Computed values

compound, space group, theory, result
Ru3Mo3Ni2, P4mm, MS0, density of states within about 0.2 eV of the Fermi level 0.682 states/eV per atom
Sc6S2OSe6, Imm2, hybrid DFT (HSE06), volume 32.1 Å³/atom